Simulation summary

tetragonal SiGe₂C (P-4m2) (uniaxially strained by +0.5% along [100]) was studied in PET-MAD-S 1.6 (machine-learned potential), where its lowest Γ-point phonon frequency excluding acoustic modes (imaginary reported as negative) equals 143.8 cm^-1.